First-principles data

Y₈PtGe₃Te₄ (space group R3̄m, rhombohedral), lutetium incorporated on the yttrium sublattice (next to 3 Ge and 3 Te), sublattice concentration 1/16 by DFT (r2SCAN) => density of states within about 0.4 eV of the Fermi level 0.408 states/eV per atom